DFT results

HISS predicts that cubic IrPtAl2 (Fm-3m, No. 225) (remark: doubtful: the cell is unstable against strain in DFT) has an elastic constant C11 of -17.43 GPa, an elastic constant C12 of 359.1 GPa and an elastic constant C44 of 118.7 GPa.